First-principles data

When the gas-phase ligand exchange Pt(acac)2 + BCl3 → Pt(acac)Cl + BCl2OC(CH3)(CHC(CH3)(O)) (acac: acetylacetonate) is calculated with ωB97M-V//ωB97X-D3(BJ) (remark: not checked against measurements), the transition-state enthalpy at 298 K (relative to the separated reactants, singlet path, step 1 of 2) is 19.3 kJ/mol. When the reaction S-S + H2O → S-OH + H-S of one molecule with one S-S bond in GeS₂ in non-crystalline form (typical single bond, r = 2.05 Å, attacked S (1 S, 1 Ge), leaving S (1 S, 1 Ge, 101° to the bond)) is calculated with rev-vdW-DF2 on r2SCAN+rVV10 geometries (remark: barely checked against measurements; a learned potential made the glass; probably about 0.2 eV too low, to judge by coupled cluster on molecules; the highest of 2 saddles), the transition-state energy (relative to the free gas and the empty glass) is 2.22 eV and the activation barrier (from the molecule's lowest state beside the bond) is 2.53 eV. We ran optB88-vdW//rev-vdW-DF2 on (CH₃)₃CNH₂ adsorbed on Ir(111) precovered with 2.5 Me-amd per nm² (1.61 nm² cell, Me-amd: N,N'-dimethylacetamidinate) (remark: the same calculation in rev-vdW-DF2 missed its lab check on clean surfaces; the clean surface's cell may differ in width) and found that its change in adsorption energy from the clean surface (positive if weaker) is 0.46 eV. We ran PBEsol with a finer k-mesh on r2SCAN+rVV10 geometries on a wurtzite-phase Ga₀.₆₇Sc₀.₃₃N (0001) layer between two grounded W-terminated WN (0001) contacts (film 8 cation planes thick, ordered alloy with zigzag chains of the rarer cation, NiAs-type WN electrodes strained to fit it, single polarization domain) (remark: the same calculation in HSE06 missed its lab check; an interface reacted) and found that its electron barrier (interface that the polarization points away from) is 0.89 eV, its electron barrier (interface that the polarization points toward) is 0.89 eV, its hole barrier (interface that the polarization points away from) is 2.12 eV and its hole barrier (interface that the polarization points toward) is 2.12 eV.